{"compound": "cadmium phosphide CdP₂", "space_group": "P6₃/mmc", "system": "NM calculation", "method": "optB86b-vdW", "formation energy [eV per atom]": 0.08}